{"compound": "ordered Zr0.5Ti0.5S2", "space_group": "P3m1", "method": "rev-vdW-DF2", "ΔEf [eV/atom]": -1.56}
{"compound": "ordered Cd0.5Zn0.5S0.5Se0.5", "space_group": "P3m1", "system": "uniaxially strained by -0.8% along [0001]", "method": "PET-OMat-S (machine-learned potential)", "lowest optical phonon frequency at Γ (imaginary shown as negative) [cm^-1]": 47.25}